Simulation summary

ZnCa$_2$Te$_2$S (Cmc2$_1$) by hybrid DFT (HSE06) => net moment 0.0 μB/atom
tribarium diarsenate (Ba$_3$(AsO$_4$)$_2$) (R$\bar{3}$m) by DFT (r2SCAN) => net moment 0.0 μB/atom
indium(II) oxide (InO) (I4/mmm) by r2SCANh => net moment 0.0 μB/atom
Co2CuGe2 (Pmma) by DFT (r2SCAN) => net moment 0.2 μB/atom
PbHgSr (P6$_3$mc) by r2SCAN+rVV10 => net moment 0.0 μB/atom
AlZn$_2$LiSe$_4$ (I$\bar{4}$2m) by hybrid DFT (HSE06) => net moment 0.0 μB/atom
Ta3Pt4 (I4/mmm) by DFT (r2SCAN) => net moment 0.0 μB/atom
Mg$_4$GeSi (R$\bar{3}$m) by DFT (r2SCAN) => net moment 0.0 μB/atom
RbMoSbO6 (Imma) by DFT (r2SCAN) => net moment 0.0 μB/atom
Ga2AsSe (P4/mmm) by DFT (r2SCAN) => net moment 0.0 μB/atom
Y$_2$BaSi$_2$O$_7$F$_2$ (P$\bar{1}$) by DFT (r2SCAN) => net moment 0.0 μB/atom
Ga$_4$InSb$_5$ (Imm2) by DFT (r2SCAN) => net moment 0.0 μB/atom